Calculated properties

PBEsol run on In4 N3 Sb1 (No. 221) (remark: without LO-TO splitting) finished: ω_max(Γ) = 311 cm^-1
PBEsol run on LaAgZn2 (R-3m) finished: θD from the mean sound velocity = 200.6 K